DFT (r2SCAN) predicts that NaTa3N5 in Cmcm has an average Bader charge of Na of 0.85 e, an average Bader charge of Ta of 2.53 e and an average Bader charge of N of -1.69 e.

DFT (r2SCAN) predicts that ordered Sr2.5Ca2.5Mg in C2/m, no. 12 has a first-neighbor distance r(Ca–Mg) of 3.50 Å, a first-neighbor distance r(Sr–Mg) of 3.68 Å, a first-neighbor distance r(Sr–Ca) of 3.76 Å and a smallest calcium–calcium separation d_min of 4.04 Å.

DFT (r2SCAN) predicts that DyZnTl in P63/mmc, no. 194 has an elastic constant C11 of 151 GPa, an elastic constant C12 of 51.8 GPa, an elastic constant C13 of 43.3 GPa, an elastic constant C33 of 92.8 GPa and an elastic constant C44 of 54.7 GPa.

DFT (r2SCAN) predicts that Sc2ZrFe9 in R-3m, no. 166 has a plasma energy ħω_p of 3.24 eV, an rms electron group velocity at EF of 3.21 ×10⁵ m/s, an interconnect figure of merit ρλ of 17.2 ×10⁻¹⁶ Ω m², a minimum plasma frequency of 2.73 eV, a ħω_p (max) of 3.47 eV and a figure of merit ρλ along the optimal transport axis of 15.1 ×10⁻¹⁶ Ω m².

DFT (r2SCAN) gives Sc4Sb2TeSe in P2/m, no. 10 an elastic constant C46 of 18.3 GPa.

r²SCAN+U+rVV10 gives CsKCoBr4 in P21/m, no. 11 a max. atomic-sphere spin moment ms of 2.58 μB.

DFT (r2SCAN) predicts that Nb3WCr8 in P3m1, no. 156 has a plasma energy ħω_p of 1.84 eV, an rms electron group velocity at EF of 1.39 ×10⁵ m/s, an interconnect figure of merit ρλ of 21.7 ×10⁻¹⁶ Ω m², a minimum plasma frequency of 1.63 eV, a ħω_p (max) of 1.94 eV and a figure of merit ρλ along the optimal transport axis of 19.8 ×10⁻¹⁶ Ω m².

r²SCAN+rVV10 gives Cs2Bi2PaTe6 in C2/m, no. 12 a number of 5p electrons per cesium atom in filled states of 6.0, an occupied Cs 5p band centre relative to the VBM of -9.47 eV, a number of 6s electrons per bismuth atom in filled states of 2.0, an occupied Bi 6s band centre relative to the VBM of -11.18 eV, a number of 6p electrons per bismuth atom in filled states of 2.5 and a number of 6d electrons per protactinium atom in filled states of 2.5.

DFT (r2SCAN) predicts that Fe2Ni2Pd2Pt in C2/m has a number of 3d electrons per iron atom in filled states of 6.5, an occupied Fe 3d band center relative to the Fermi level of -3.67 eV, a number of 3d electrons per nickel atom in filled states of 8.8, an occupied Ni 3d band center relative to the Fermi level of -2.05 eV, a number of 4d electrons per palladium atom in filled states of 9.3 and an occupied Pd 4d band center relative to the Fermi level of -3.57 eV.

r²SCAN+U gives Pu2Br3F2 in C2/m, no. 12 a number of 6d electrons per plutonium atom in filled states of 1.0, an occupied Pu 6d band centre relative to the VBM of -5.81 eV, a number of 5f electrons per plutonium atom in filled states of 5.6, an occupied Pu 5f band centre relative to the VBM of -1.31 eV, a number of 4p electrons per bromine atom in filled states of 5.3 and an occupied Br 4p band centre relative to the VBM of -4.60 eV.

DFT (r2SCAN) gives Sr2AgIn in P21/m, no. 11 an average Bader charge of Sr of 1.30 e, an average Bader charge of Ag of -1.21 e and an average Bader charge of In of -1.39 e.

DFT (r2SCAN) gives Ti2PtCuGa2 in P-6m2, no. 187 a N(EF) with SOC of 0.42 per eV per atom.